DFT results

crystal & space group & functional & result \\
\hline
CsY(BH₄)₄ & I4₁/a & r2SCAN & mean Bader basin volume (Cs) 40.9 Å³; mean Bader basin volume (Y) 13.6 Å³; mean Bader basin volume (B) 4.0 Å³; mean Bader basin volume (H) 11.2 Å³ \\
Sr₈Mg₂Ag & C2/m & r2SCAN & formation energy -0.02 eV per atom \\
EuYbPd₂Pb₄ & Amm2 & r2SCAN & states at the Fermi level per eV per atom of its element (Eu 5d) 0.40; states at the Fermi level per eV per atom of its element (Eu 4f) 0.43; states at the Fermi level per eV per atom of its element (Yb 5d) 0.35; states at the Fermi level per eV per atom of its element (Yb 4f) 0.88; states at the Fermi level per eV per atom of its element (Pd 4d) 0.19; states at the Fermi level per eV per atom of its element (Pb 6s) 0.055 \\
LaAg₅Se₄ & Immm & r2SCAN & states at the Fermi level per eV per atom of its element (Ag 4d) 0.002; states at the Fermi level per eV per atom of its element (La 5d) 0.00; states at the Fermi level per eV per atom of its element (La 4f) 0.00; states at the Fermi level per eV per atom of its element (Se 4p) 0.005 \\
Ba₂Pd₅Zn₁₂ & R3̄m & r2SCAN & volume 17.8 Å³ per atom \\
ZrS & P4/nmm & r2SCAN & resistivity times mean free path along worst axis 28.4 ×10⁻¹⁶ Ω m² \\
CuCrSnTe₄ & Imma & r2SCAN+rVV10 & volume 27.3 Å³ per atom \\
Au₂InGe & R3̄m & r2SCAN & absorption of a small sphere in water (400 to 700 nm) 7.8 μm²/μm³; absorption of a small sphere in water (700 to 1350 nm) 1.6 μm²/μm³ \\
Ta₃Ni₄Si₄ & Immm & r2SCAN & elastic constant (C11) 358 GPa; elastic constant (C12) 182 GPa; elastic constant (C13) 153 GPa; elastic constant (C22) 327 GPa; elastic constant (C23) 134 GPa; elastic constant (C33) 434 GPa \\
Mn2Se3 & C2/m & r2SCAN & mean Bader charge (Mn) 1.19 e; mean Bader charge (Se) -0.80 e \\
Nb₄Pt₅Ge₅ & I4̄ & r2SCAN & mean Bader charge (Nb) 1.54 e; mean Bader charge (Pt) -1.37 e; mean Bader charge (Ge) 0.14 e \\
Ge₂SiAs₃ & C2/m & r2SCAN+rVV10 shifted to the HSE06 gap & refractive index at 589 nm (along a) 3.88; refractive index at 589 nm (along b) 4.03; refractive index at 589 nm (perpendicular to the ab plane) 4.14 \\
YPtZn & Pnma & r2SCAN & elastic constant (C44) 57.6 GPa; elastic constant (C55) 25.1 GPa; elastic constant (C66) 32.0 GPa \\
BeInF₅ & C2/c & r2SCAN & electrons per atom (filled shells, In 5s) 0.4; band centre from the valence band top (filled shells, In 5s) -4.38 eV; electrons per atom (filled shells, In 5p) 0.5; band centre from the valence band top (filled shells, In 5p) -2.53 eV; electrons per atom (filled shells, F 2p) 5.6; band centre from the valence band top (filled shells, F 2p) -1.34 eV \\
MgZnIn₂ & P4/mmm & r2SCAN & mean Bader charge (Mg) 1.52 e; mean Bader charge (Zn) -0.41 e; mean Bader charge (In) -0.56 e \\
Tl₃BSe₃ & P2₁/m & r2SCAN+rVV10 & elastic constant (C11) 26.6 GPa; elastic constant (C12) 16.5 GPa; elastic constant (C13) 17.6 GPa; elastic constant (C22) 36.0 GPa; elastic constant (C23) 14.8 GPa; elastic constant (C33) 43.4 GPa \\